Simulation summary

| formula | case | method | remark | activation energy of the vacancy hop relative to Pd's own (barrier difference less binding) [eV] |
|---|---|---|---|---|
| Rh atom occupying an Pd site in amorphous Pd$_{80}$Si$_{20}$ | mean over sites | PBEsol on r2SCAN geometries | the same calculation in r2SCAN missed its lab check; a learned potential made the glass; other atoms move most in some hops; some hops don't start from their lowest state; some hops differ from the host atom's; only 2 sites gave a value; sites were chosen for an easy hop of the host's atom | 0.09 |
| Ru on Pd's site in amorphous Pd80Si20 | mean over sites | DFT-r2SCAN | this method missed its lab check; a learned potential made the glass; the electronic state varies in some hops; other atoms move most in some hops; some hops don't start from their lowest state; some hops differ from the host atom's; only 2 sites gave a value; sites were chosen for an easy hop of the host's atom | 0.05 |
| W atom occupying an Pd site in amorphous Pd$_{78}$Cu$_{6}$Si$_{16}$ | mean over sites | RPBE on r2SCAN geometries | the same calculation in r2SCAN missed its lab check; a learned potential made the glass; some hops differ from the host atom's; sites were chosen for an easy hop of the host's atom | 0.27 |
| Bi atom occupying an Pd site in amorphous Pd$_{78}$Cu$_{6}$Si$_{16}$ | mean over sites | PBEsol on r2SCAN geometries | the same calculation in r2SCAN missed its lab check; a learned potential made the glass; only 1 site gave a value; sites were chosen for an easy hop of the host's atom | -0.14 |
| Mo on Pd's site in amorphous Pd80Si20 | mean over sites | RPBE on r2SCAN geometries | the same calculation in r2SCAN missed its lab check; a learned potential made the glass; only 1 site gave a value; sites were chosen for an easy hop of the host's atom | 0.13 |